Computed values

Within r²SCAN+rVV10, rhombohedral La8GeTe4S3 in #166 is found to have a total DOS at the Fermi energy calculated with SOC of 0.47 per eV per atom.
Within r2SCAN meta-GGA, TaNi2Pt in I-4m2 is found to have a R at λ = 450 nm of 56 %, a R at λ = 550 nm of 57 %, a R at λ = 633 nm of 52 % and a R at λ = 650 nm of 52 %.
Within r²SCAN+U, trigonal MnAlIrO6 in #163 is found to have a N(EF) of 0.26 per eV per atom.
hexagonal BaZnSi in #194 was studied in r2SCAN meta-GGA, where its interband part of Im ε(ω) at a photon energy of 0.5 eV equals 8.2, its interband part of Im ε(ω) at a photon energy of 0.75 eV equals 9.7, its interband part of Im ε(ω) at a photon energy of 1 eV equals 10, its interband part of Im ε(ω) at a photon energy of 1.25 eV equals 21, its interband part of Im ε(ω) at a photon energy of 1.5 eV equals 19 and its interband part of Im ε(ω) at a photon energy of 2 eV equals 11.
triclinic Cs2CaPu3O12 in #2 was studied in r²SCAN+U, where its magnitude of CQ(Ca) equals 1.22 MHz and its highest zero-field quadrupole resonance frequency of the Ca nuclei equals 0.241 MHz.
Within r2SCAN meta-GGA, rhombohedral Mg4Ta3NbN8 in #166 is found to have an interband part of Im ε(ω) at a photon energy of 3 eV of 6.6 and an interband part of Im ε(ω) at a photon energy of 5 eV of 2.8.
rhombohedral Ca3Ni7Zn2 in #166 was studied in r2SCAN meta-GGA, where its interband part of Im ε(ω) at a photon energy of 0.5 eV equals 82, its interband part of Im ε(ω) at a photon energy of 0.75 eV equals 63, its interband part of Im ε(ω) at a photon energy of 1 eV equals 50, its interband part of Im ε(ω) at a photon energy of 1.25 eV equals 38, its interband part of Im ε(ω) at a photon energy of 1.5 eV equals 23 and its interband part of Im ε(ω) at a photon energy of 2 eV equals 16.
Within r2SCAN meta-GGA, tetragonal Ag4Zn in #87 is found to have a mean Bader atomic volume of silver of 17.4 Å3 and a mean Bader atomic volume of zinc of 13.8 Å3.
SrIn2As2O7 in R32 was studied in HSE06 hybrid DFT, where its calculated bandgap equals 4.29 eV.
SrMoNiP2 in I-4m2 was studied in r2SCAN meta-GGA, where its R at λ = 450 nm equals 36 %, its R at λ = 550 nm equals 44 %, its R at λ = 633 nm equals 45 % and its R at λ = 650 nm equals 46 %.
CsLiSnBr6 in P312 was studied in r²SCAN+rVV10, where its DOS-weighted average of E − E_VBM over occupied Br 4p states equals -1.11 eV.
tetragonal Ti4Fe5Zn in #123 was studied in r2SCAN meta-GGA, where its interband part of Im ε(ω) at a photon energy of 0.5 eV equals 76, its interband part of Im ε(ω) at a photon energy of 0.75 eV equals 48, its interband part of Im ε(ω) at a photon energy of 1 eV equals 32, its interband part of Im ε(ω) at a photon energy of 1.25 eV equals 22, its interband part of Im ε(ω) at a photon energy of 1.5 eV equals 18 and its interband part of Im ε(ω) at a photon energy of 2 eV equals 17.
rhombohedral La6CoRu2Au in #146 was studied in r2SCAN meta-GGA (remark: metallic, and in good metals electrons carry most of the heat), where its ratio of bulk to shear moduli (K/G) equals 3.30, its longitudinal sound velocity equals 2.89 km/s, its vt equals 1.34 km/s, its Debye velocity equals 1.51 km/s, its Debye temperature (ΘD) equals 146 K and its κ_min equals 0.33 W/(m·K).
Within r2SCAN meta-GGA, TaFe4Pt in F-43m is found to have a modulus of rigidity (G) of 106 GPa, a modulus of elasticity of 273 GPa, a Poisson coefficient of 0.29, a theoretical density of 12.7 g/cm3, a bulk modulus B of 215 GPa and a universal anisotropic index of 0.29.
orthorhombic La3GaSn6 in #65 was studied in r2SCAN meta-GGA, where its La 5d projected DOS at the Fermi level (states/eV per La atom) equals 0.52, its La 4f projected DOS at the Fermi level (states/eV per La atom) equals 0.14, its Ga 4s projected DOS at the Fermi level (states/eV per Ga atom) equals 0.22, its Ga 4p projected DOS at the Fermi level (states/eV per Ga atom) equals 0.20, its Sn 5s projected DOS at the Fermi level (states/eV per Sn atom) equals 0.047 and its Sn 5p projected DOS at the Fermi level (states/eV per Sn atom) equals 0.50.
monoclinic Mn2Ge3O8 in #12 was studied in r²SCAN+U shifted to the HSE06 gap, where its direct-transition absorption onset at α = 1 × 10⁴ cm⁻¹ equals 4.39 eV, its calculated absorption onset energy minus bandgap equals 1.07 eV, its direct-transition absorption onset at α = 10 × 10⁴ cm⁻¹ equals 5.86 eV, its absorption coefficient at 589 nm from direct transitions equals 0.00 per μm and its ideal solar cell efficiency for a 0.5 μm thick absorber with direct absorption only equals 0.1 %.